DFT results

Within optB88-vdW//rev-vdW-DF2, CH3CH(CH3)OH* → CH3C(CH3)OH* + H* on Ru(0001) at a MeCp precoverage of 1.9 nm⁻² (surface cell area 1.59 nm²) (remark: the same calculation in rev-vdW-DF2 missed its lab check on clean surfaces' barriers; the clean surface's cell may differ in width) is found to have an energy of the transition state less that on the clean surface, both relative to the gas of 0.17 eV.